| Formula | System | Method | Remark | Highest optical phonon frequency at Γ [cm-1] | observed |
|---|---|---|---|---|---|
| β′-MoO$_3$ | +2% biaxial strain in the (001) plane | r2SCAN | without LO-TO splitting | 1029 | unstrained MoO3 (Pnma): highest zone-centre phonon = 996 cm⁻¹ (298 K, b_u Mo-O stretch, infrared) |